DFT-r2SCAN predicts that Yb(SeO₃)F (P2₁/c, No. 14) has an onset of opposite-spin states below the top of the valence band of 0.12 eV and a fully spin-polarised energy range at the bottom of the conduction band of 4.17 eV. DFT-r2SCAN predicts that Sr₂₄Ta₈O₄₃ (P1, No. 1) has an onset of opposite-spin states below the top of the valence band of 3.02 eV and a fully spin-polarised energy range at the bottom of the conduction band of 0.48 eV.